With PET-OMAD-S (machine-learned potential), we obtain for Ag3 Cu3 Sb1 Sn1 (space group Pmm2) (+1% equibiaxial strain in (001)) a strain energy per atom of 1.334 meV per atom and a mean in-plane stress σ$_{∥}$ (positive = tensile) of 1.119 GPa.
Calculations on SnSiO4 (space group P63) (-2% biaxial strain in the (0001) plane) with rigid-ion Morse (force field) yield a cell volume per atom of 21.9 Å³ per atom.
With DFT (PBEsol), we obtain for WSiC2 (space group Pmn21) a cell volume per atom of 11.5 Å³ per atom.
With PET-MAD-S 1.6 (machine-learned potential), we obtain for Al1 Ga1 O4 Zn1 (space group R3m) (remark: without LO-TO splitting) a maximum zone-center phonon frequency (no LO-TO splitting) of 750 cm-1.
With DFT (PBEsol), we obtain for Al1 As1 In2 Sb2 (space group I-4m2) a Voigt–Reuss–Hill shear modulus of 24.87 GPa, an E$_{VRH}$ of 63.97 GPa, a c$_{11}$ of 87.90 GPa, a c$_{12}$ of 23.50 GPa, a c$_{13}$ of 38.50 GPa and a c$_{33}$ of 72.40 GPa.
Calculations on B8 FeO (space group P63/mmc) with DFT (PBE) (remark: not the ground state) yield a ρ of 6.005 g/cc, a mean nearest-neighbor separation of 2.159 Å, a lattice constant a of 2.903 Å, a lattice parameter c of 5.444 Å and a mean distance between the oxygen site and the 6 closest atoms of 2.159 Å. Experiment gives FeO (Fm-3m) a density of 5.8 g/cm³ (293 K).
Calculations on Li2 Nb1 O6 V1 (space group R3) with PET-MAD-S 1.6 (machine-learned potential) yield a lowest optical phonon frequency at Γ (imaginary shown as negative) of 172.5 cm-1.
With DFT (PBE), we obtain for As1 Ga1 In1 Sb1 (space group Pmm2) (uniaxially strained by +1% along [010]) a strain energy per atom of 0.638 meV per atom and a longitudinal stress in uniaxial tension (+) or compression (−) of 0.709 GPa.